Crystal & Case & Theory & Remark & Result \\
\hline
the reaction CH2CNHCH2* → CH2CNHCH* + H* on Ni(111) & - & rev-vdW-DF2 & this method missed its lab check & activation barrier from the adsorbed reactant 0.52 eV \\
SiHCl₃(ads) → SiCl₃(ads) + H(ads) on NiSi₂(111) (Si termination, Si precoverage 15.6 nm⁻²) & 1.15 nm² surface supercell & optB88-vdW//rev-vdW-DF2 & the same calculation in rev-vdW-DF2 missed its lab check on clean surfaces' barriers & activation barrier from the adsorbed reactant 0.75 eV; energy of the transition state relative to the gas-phase reactant 0.30 eV; energy of the transition state less that on the clean surface, both relative to the gas 0.25 eV \\
the reaction Ru(CH2CHCHCH2)(PhEt)* → Ru(CH2CHCHCH2)* + PhEt* on Ru(10-15) precovered with 5.9 NH per nm² & 1.69 nm² cell, PhEt: ethylbenzene & r²SCAN+rVV10//rev-vdW-DF2 & the same calculation in rev-vdW-DF2 missed its lab check on clean surfaces' barriers; the layer rearranges into a higher form than its reference, and a lower one may exist; the barrier may be far too high, as the path may not begin at the reactant's lowest pose; the search may have missed a lower arrangement of the layer & activation barrier from the adsorbed reactant 1.06 eV \\
surface reaction Al(iPr-amd)(CH₃)(a) → Al(CH₃)(a) + iPr-amd(a) on a slab of Al-terminated NiAl(100) & iPr-amd: N,N'-diisopropylacetamidinate & rev-vdW-DF2 & this method missed its lab check; DFT didn't follow the whole path & activation barrier from the adsorbed reactant 0.94 eV \\
the reaction O2* → 2 O* on Rh(211) precovered with 5.6 Cl per nm² & 1.07 nm² cell & rev-vdW-DF2 & this method missed its lab check on clean surfaces' barriers; an adsorbed state may be short-lived; the saddle is mainly another motion than the bond's breaking & activation barrier from the adsorbed reactant 0.12 eV \\
reaction Ti(CH2)(CH3)Cp2* → Ti(CH3)Cp2* + CH2* on N/Ti-terminated TiN(100) & - & optB88-vdW//rev-vdW-DF2 & the same calculation in rev-vdW-DF2 missed its lab check; the barrier may be too low, as DFT didn't follow the whole path & activation barrier from the adsorbed reactant 1.29 eV \\
CNH* dissociation into NH* and C* on the Al/Ru-terminated RuAl(110) surface & - & r²SCAN+rVV10//rev-vdW-DF2 & the same calculation in rev-vdW-DF2 missed its lab check; the slab's lower magnetic state isn't used & activation barrier from the adsorbed reactant 0.99 eV \\
CH₃CH₂OH* dissociation to CH₃CH₂O* + H* on CH₂CHCH₂/Ir(111) with 2.9 CH₂CHCH₂ species/nm² & 1.03 nm² surface supercell & r²SCAN+rVV10//rev-vdW-DF2 & the same calculation in rev-vdW-DF2 missed its lab check on clean surfaces' barriers & activation barrier from the adsorbed reactant 0.61 eV \\
reaction MoH2(EtCp)2* → MoH2(cyclo[C(CH2CH2)CHCHCHCH])(EtCp)* + H* on Mo(110) precovered with 1.7 (EtCp) per nm² & 1.75 nm² surface supercell & RPBE//rev-vdW-DF2 & an adsorbate's ring lies on the surface, and has nearly left its metal & activation barrier from the adsorbed reactant 1.67 eV \\
reaction Ti(N(CH3)2)3(Cp)* → Ti(N(CH3)2)2(Cp)* + N(CH3)2* on Si-terminated C54-TiSi2(111) precovered with 2.8 (Cp) per nm² & 1.82 nm² surface supercell & RPBE//rev-vdW-DF2 & the reactant is unbound in this method, so this means little & activation barrier from the adsorbed reactant 2.16 eV \\
reaction Zr(cyclo[CCHCHCHCH])(N(CH3)2)3* → Zr(N(CH3)2)3* + cyclo[CCHCHCHCH]* on Al-terminated D023-ZrAl3(110) & - & optB88-vdW//rev-vdW-DF2 & the same calculation in rev-vdW-DF2 missed its lab check & activation barrier from the adsorbed reactant 0.70 eV \\
the reaction AlClI* → AlCl* + I* on Al-terminated Ni2Al3(10-11) & - & RPBE//rev-vdW-DF2 & - & activation barrier from the adsorbed reactant 0.16 eV \\
AlI₃(ads) → AlI₂(ads) + I(ads) on Al₃Ta(110) (Al termination, Br precoverage 7.2 nm⁻²) & 1.4 nm² surface supercell & optB88-vdW//rev-vdW-DF2 & the same calculation in rev-vdW-DF2 missed its lab check on clean surfaces' barriers; the surface itself rearranges; the layer rearranges into a lower form than its reference; an adsorbed state may be short-lived; the layer has a lower arrangement that the search missed; counts from the reactant's rearranged layer; may include a further rebuilding of the surface & activation barrier from the adsorbed reactant 0.83 eV \\
SiH₃Cl(ads) → SiH₂Cl(ads) + H(ads) on Si-terminated NbSi₂(10-12), N(CH₃)₂-precovered at 3.9 nm⁻² & 1.53 nm² surface supercell & r²SCAN+rVV10//rev-vdW-DF2 & the same calculation in rev-vdW-DF2 missed its lab check on clean surfaces' barriers; an adsorbed state may be short-lived; the layer rearranges into a higher form than its reference, and a lower one may exist & activation barrier from the adsorbed reactant 0.18 eV \\
the reaction CH3C(O)CHC(CH2)O* → CH3CCHC(CH2)O* + O* on Al/Cu-terminated η2-CuAl(001) (axes b < c < a) & - & optB88-vdW//rev-vdW-DF2 & the same calculation in rev-vdW-DF2 missed its lab check & activation barrier from the adsorbed reactant 1.32 eV \\
reaction HI* → H* + I* on Al/Cu-terminated θ-CuAl2(101) & - & RPBE//rev-vdW-DF2 & the saddle is mainly another motion than the bond's breaking & activation barrier from the adsorbed reactant 0.03 eV; energy of the transition state relative to the gas-phase reactant 0.10 eV \\